- Hg3 S3 Te4 Zn4 [R3m]: Stillinger-Weber (force field) volume 26.4 Å³/atom